DFT results

Calculations on yttrium scandium aluminum nitride (YSc₂Al₂N₅) [I4/mmm] with DFT (PBEsol) yield a lowest optical phonon at the zone centre (negative if imaginary) of -223.3 cm⁻¹.
With hybrid DFT (HSE06), we obtain for intermetallic VNb [Fd3̄m] (fixed TaNb cell) (remark: doubtful) a lowest optical phonon at the zone centre (negative if imaginary) of 147.6 cm⁻¹.
Calculations on Ca2Ta2O7 [C2/m] with DFT (r2SCAN) yield a lowest optical phonon at the zone centre (negative if imaginary) of 69.53 cm⁻¹, a mean lattice thermal conductivity at 300 K of 4.761 W/(m K) and a mean lattice thermal conductivity at 300 K with a single isotope of each element of 4.768 W/(m K).
Calculations on Sc₂Ba₂P₂C [I4/mmm] with SevenNet-l3i5 (machine-learned potential) (remark: doubtful: it relaxed to a cell whose proportions differ from the given one's by over 8%) yield a lowest optical phonon at the zone centre (negative if imaginary) of 80.67 cm⁻¹.
Calculations on Co2MoSi3 [P-4m2] with PET-OMat-S (machine-learned potential) yield a lowest optical phonon at the zone centre (negative if imaginary) of 197.1 cm⁻¹.
Calculations on La3YO [Pm-3m] (at 0.5 GPa) with AM05 yield a lowest optical phonon at the zone centre (negative if imaginary) of 92.53 cm⁻¹.
With vdW-DF3-opt2, we obtain for TlF [P4/nmm] a lowest optical phonon at the zone centre (negative if imaginary) of 34.80 cm⁻¹.
In experiments on unstrained NbLaO4 (fergusonite, C2/c), the refractive index is 2.094 (single crystal, middle principal value). With DFT (r2SCAN), we obtain for monoclinic NbLaO₄ (under biaxial strain of +2% in the (010) plane) a lowest optical phonon at the zone centre (negative if imaginary) of 104.4 cm⁻¹, a mean electronic relative permittivity of 4.371 and a long-wavelength refractive index (mean over directions) of 2.091.
With DFT (PBEsol), we obtain for intermetallic RuNiCuAl₃ [P4mm] a lowest optical phonon at the zone centre (negative if imaginary) of 125.8 cm⁻¹.
Calculations on Ba₂Zn₂SiGa [P6̄m2] with DFT (PBEsol) yield a lowest optical phonon at the zone centre (negative if imaginary) of 57.66 cm⁻¹, a resistivity from phonons at 300 K (in the basal plane) of 42.28 μΩ cm, a resistivity from phonons at 300 K (along c) of 607.5 μΩ cm, an electron-phonon coupling constant λ of 0.469 and an electrons' mean free path at 300 K of 3.949 nm.
Calculations on N [P6₃/mmc] (+4.5% uniaxial strain parallel to [112̄0]) with r2SCAN+D3(BJ) yield a lowest optical phonon at the zone centre (negative if imaginary) of -58.00 cm⁻¹.
With DFT (PBEsol), we obtain for Ag₃AsS₂Te₂ [C2] a lowest optical phonon at the zone centre (negative if imaginary) of 18.65 cm⁻¹.
With rigid-ion Morse (force field), we obtain for barium scandium oxide (Ba₃Sc₄O₉) [R3̄] a lowest optical phonon at the zone centre (negative if imaginary) of 56.57 cm⁻¹.
Calculations on Hf2VMo2 [R-3m] (+3.6% uniaxial strain along [11-20], other dimensions held) with DFT (r2SCAN) yield a lowest optical phonon at the zone centre (negative if imaginary) of 117.3 cm⁻¹.
With HSE06+D3(BJ), we obtain for β-V₂O₅ a lowest optical phonon at the zone centre (negative if imaginary) of 93.77 cm⁻¹.
Calculations on SrCaZr2N4 [P4mm] (on the lattice of SrCaTi2N4) with DFT (r2SCAN) yield a lowest optical phonon at the zone centre (negative if imaginary) of 27.64 cm⁻¹.
Calculations on intermetallic CaYIr₂ [P4/mmm] with DFT (r2SCAN) yield a lowest optical phonon at the zone centre (negative if imaginary) of 99.43 cm⁻¹.
Calculations on K2MgSnS4 [I-42m] (on the lattice of K2MgGeS4) with DFT (PBEsol) yield a lowest optical phonon at the zone centre (negative if imaginary) of 94.84 cm⁻¹, a mean electronic relative permittivity of 4.867, a long-wavelength refractive index (mean over directions) of 2.206 and a birefringence (extraordinary less ordinary index) of 0.155.
With MACE-MPA-0 (machine-learned potential), we obtain for intermetallic CsNa₂Bi [Pmmn] (-1.5% uniaxial strain parallel to [010]) a lowest optical phonon at the zone centre (negative if imaginary) of 37.32 cm⁻¹.
Calculations on intermetallic Sc₆CuAuIn₄ [I4/mmm] (under biaxial strain of +3% in the (001) plane) with MACE-MPA-0 (machine-learned potential) yield a lowest optical phonon at the zone centre (negative if imaginary) of -37.61 cm⁻¹.
Calculations on Ba2RuZnN [P4/mmm] with DFT (r2SCAN) yield a lowest optical phonon at the zone centre (negative if imaginary) of 25.57 cm⁻¹.
With DFT (r2SCAN), we obtain for ordered In₀.₅Ga₀.₅Sb [P4̄m2] a lowest optical phonon at the zone centre (negative if imaginary) of 38.44 cm⁻¹.
With PET-MAD-S 1.6 (machine-learned potential), we obtain for TiPtAl [P63/mmc] (+2.4% uniaxial strain along [11-20]) a lowest optical phonon at the zone centre (negative if imaginary) of 75.35 cm⁻¹.
Calculations on intermetallic ZnPd₂Cu [Fm3̄m] with hybrid DFT (HSE06) yield a lowest optical phonon at the zone centre (negative if imaginary) of 154.8 cm⁻¹.
Calculations on lithium gold silicide (LiAu₂Si) [Fm3̄m] with HSE12s+SOC yield a lowest optical phonon at the zone centre (negative if imaginary) of 72.17 cm⁻¹.
Calculations on full-Heusler Mn₂VSi (at 7.5 GPa) with DFT (r2SCAN) yield a lowest optical phonon at the zone centre (negative if imaginary) of 279.1 cm⁻¹.
With PET-OMat-S (machine-learned potential), we obtain for B5AlN4As2 [P3m1] a lowest optical phonon at the zone centre (negative if imaginary) of 73.10 cm⁻¹.
With MACE-MPA-0+D3(BJ) (machine-learned potential), we obtain for O1-NiO2 [P-3m1] (+3.6% shear strain between [1-100] and [0001]) (remark: doubtful: it relaxed to a cell whose proportions differ from the given one's by over 8%) a lowest optical phonon at the zone centre (negative if imaginary) of 432.3 cm⁻¹.
Calculations on calcium yttrium titanium oxide (CaY₂TiO₆) [R3] with MACE-MPA-0 (machine-learned potential) yield a lowest optical phonon at the zone centre (negative if imaginary) of 139.7 cm⁻¹.
With DFT (LDA), we obtain for AlGa₂P₂As [Cm] a lowest optical phonon at the zone centre (negative if imaginary) of 86.92 cm⁻¹.
Calculations on intermetallic TaCrIr₁₀ [C2/m] with SevenNet-0 (machine-learned potential) yield a lowest optical phonon at the zone centre (negative if imaginary) of 52.66 cm⁻¹.
Calculations on L12 Pt3Sn [Pm-3m] with DFT (r2SCAN) yield a lowest optical phonon at the zone centre (negative if imaginary) of 86.96 cm⁻¹.